DFT results

According to PET-OMat-S (machine-learned potential), Fe3Ir3Ni (space group Cmcm) (remark: not the ground state) has a cell volume per atom of 12.8 Å³ per atom.
At the PET-OMAD-S (machine-learned potential) level, Ge2HfPd2Zr (space group Cm) shows a cell volume per atom of 17.2 Å³ per atom.